formula & space group & case & theory & remark & result \\
\hline
monoclinic HfO$_{2}$ & - & native hafnium interstitial, net magnetization 0 μB (q = 0), 1 μB (q = -1) & DD-r2SCAN & a lower electronic state was found; from an extrapolated curve; such barriers missed their lab check, and real ones can be far lower & electron capture barrier E$_{b}$ (classical, CCD, initial charge state q = 0) 0.00 eV; electron capture barrier from Marcus theory (initial charge state 0) 0.00 eV \\
ZB Al$_{0.67}$Sc$_{0.33}$N containing 16.7% lutetium (cation basis) & - & zero pressure, one Al$_{24}$Sc$_{16}$Lu$_{8}$N$_{48}$ SQS & r2SCAN+rVV10 & - & mean q$_{B}$(Al) 2.48 e; mean q$_{B}$(Sc) 1.86 e; mean q$_{B}$(Lu) 1.90 e; mean q$_{B}$(N) -2.17 e \\
O(2×1)/Mo(110) with threefold-hollow adsorption at θ_O = 0.5 & - & Al atom (bonded to 2 C and Cl, and to O of the surface) of intact adsorbed AlMe2Cl, θ = 0.89 nm⁻² & RPBE ΔSCF on r2SCAN+rVV10 geometries & its lab check passed, but had no case like this; its calibration, in a metal, may not carry over; at best metastable, as a reacted form is lower & binding energy E$_{b}$ of the aluminum 2p3/2 level with respect to the Fermi energy after calibration to one experimental line 73.45 eV \\
one Sr atom on free-standing monolayer 1H-TaS2 with one S vacancy in the upper face & - & where it lands from below & rev-vdW-DF2 & - & q$_{Bader}$(Sr) 1.54 e; μ_Sr (Hirshfeld) 0.00 μ_B; total magnetisation 0 μ_B; r$_{min}$(Sr–S) 2.83 Å; r$_{min}$(Sr–Ta) 3.59 Å \\
aqueous cleavage of the Si-O bond of SiF2-O in the ring SiF2O(SiH2O)4 (a cluster model of SiO2) by H3PO4 & - & explicit solvation by 3 further H2O, 1 mol dm⁻³ etchant, by an associative mechanism & LC-ωPBE-D3(BJ)/SMD//B3LYP-D4 & this method missed its lab check & Gibbs free energy barrier at 25 °C (largest rise from the reactants or any preceding minimum) 47.5 kJ/mol; log10 k (Eyring, per bond, k in s⁻¹, 25 °C, 1 M etchant) 4.5 \\
gas-phase dissociation SiMeF3 → SiF3 + CH3 & - & - & ωB97M-V//ωB97X-D3(BJ) & not checked against measurements & BDE at 0 K 4.44 eV \\
gas-phase reaction Ag(NEtMe) → Ag(NHMe) + C2H4 & - & - & ωB97M(2)//PBE0-D3(BJ) & not checked against measurements & reaction enthalpy change, ΔH$_{rxn}$ (298 K) 86.9 kJ/mol \\
perovskite SrTiO3 with 1 Si for Ti in 4 formula units & - & stress-free, space group P4/m, pseudocubic axes a ≤ b ≤ c & LDA & the same calculation in r2SCAN+rVV10 missed its lab check; omits the quantum motion that keeps real SrTiO3 non-polar & soft-mode frequency along the a axis 109 cm⁻¹; b-axis soft-mode frequency 109 cm⁻¹; soft-mode frequency (E ∥ c) 174 cm⁻¹; soft-mode dielectric strength normalised to the sum over all polar phonons (E ∥ a) 0.28; ratio of the soft-mode dielectric strength to the ionic permittivity along b 0.28; soft-mode fraction of the ionic dielectric tensor component ε$_{ion}$,cc 0.17 \\
rutile-type TiO$_{2}$ with 4 Si substituted for Ti per 8 formula units & - & stress-free monoclinic Cm structure, one SQS configuration & PBEsol & not checked against measurements & wavenumber of the lowest-lying optic mode at the Brillouin-zone centre (24-atom cell, no LO–TO splitting) 96 cm⁻¹; max. optical phonon freq. at Γ (24-atom cell, no NAC) 867 cm⁻¹ \\
gaseous NiCl2(CO) & - & - & ωB97M(2)//PBE0-D3(BJ) & a ground state's spin is unsure & ΔE(BS singlet − triplet) -5.7 kJ/mol \\
surface step CH$_{2}$C* + O* → CHC* + OH* on the (10$\bar{1}$1) face of ruthenium & - & - & optB88-vdW//rev-vdW-DF2 & the same calculation in rev-vdW-DF2 missed its lab check & ΔE‡ from the separately adsorbed reactants 1.35 eV \\
N_O in a-InGaZnO$_{4}$ (cooling rate 3 K/ps) & - & O site originally coordinated by Zn (1.97 Å) and three In (2.10, 2.27, 2.45 Å), E$_{F}$ at the CBM, referenced to ½N$_{2}$ and ½O$_{2}$ & HSE06 & a learned potential made the glass; not checked against measurements, and a related check on crystals missed; a single hole may be bound too weakly; one site in one model & formation energy at charge 0 4.60 eV \\
4H-SiC & P6$_{3}$mc & gallium replacing silicon, polytype 4H, h site of the Si sublattice, defect charge -1 & PBEsol & from a small supercell, whose images affect the defect strongly & minimum principal value of the onsite force-constant tensor Φ$_{ii}$ of the gallium atom 17.6 eV/Å²; Ga self-force constant in the principal direction of intermediate stiffness 18.3 eV/Å²; maximum principal value of the onsite force-constant tensor Φ$_{ii}$ of the gallium atom 18.3 eV/Å² \\
the gas-phase ligand exchange TaF5 + Al(CH3)2Cl → TaClF4 + Al(CH3)2F & - & - & CCSD(T)//ωB97X-D3(BJ) & not checked against measurements & enthalpy change from reactants to products at 298 K 6.2 kJ/mol \\
α-Si3N4 & P31c & interstitial Au & DD-RSH-CAM & a lower state may be missing; spin-orbit coupling matters here, and is left out; less sure for a partly filled d or f shell; the carriers may be the host's own; a charge may not be stable; this method missed its lab check & (-3/-1) thermodynamic transition level above the valence band edge 6.55 eV; (-3/-1) thermodynamic transition level below the conduction band edge 0.71 eV \\
a Ge vacancy near the interface of SiO2 on Si0.75Ge0.25(001) strained to Si & - & 0.5 Å into the Si0.75Ge0.25 from interface 1, at a site bonded to 1 Ge + 3 Si, Fermi level at the VBM of Si0.75Ge0.25, against Ge & HSE06 & one site in one model; includes a wider rearrangement of the stack; a lower state of another sort isn't counted; not checked against measurements & formation energy of the defect with charge q = -2 3.61 eV \\